Simulation summary

## Hf2ZrTiSi2 (Fmm2)
PET-OMAD-S (machine-learned potential) results
remark: without LO-TO splitting
maximum zone-center phonon frequency (no LO-TO splitting): 357 cm⁻¹

## dehydroxylated pyrophyllite (Al2Si4O11) (P-1), -0.75% uniaxial strain along [010]
rVV10 results
remark: without LO-TO splitting
maximum zone-center phonon frequency (no LO-TO splitting): 1081 cm⁻¹